First-principles data

Task: estimate the DFT-HSE06 result for TaW₂Sn (Ama2, #40).
Answer: N(E) within ~0.4 eV of EF 0.349 states/eV per atom

Task: estimate the DFT-PBEsol result for a neutral Ca vacancy in Ca2Pd9Sb4 (P-3m1) (45-atom cell).
Answer: N(E) within ~0.4 eV of EF 0.475 states/eV per atom